InCu2Sb [P-6m2] / optB88-vdW / theoretical band gap 0.0 eV